Computed values

1. monoclinic hafnium oxide (P2₁/c, No. 14), hydrogen interstitial next to oxygen-site nitrogen (Hᵢ–N_O), charge +1, spin 1/2, on the O site with 3 Hf at a mean 2.08 Å, about C1 symmetry, nucleus: O with 3 Hf at 2.05 to 2.16 Å, 2.5 Å from the atom with the most spin: r2SCAN on HSE06 geometries (remark: this charge is never the stable one; the sign means little, as η is near 1) quadrupolar coupling constant χ of oxygen-17 1.03 MHz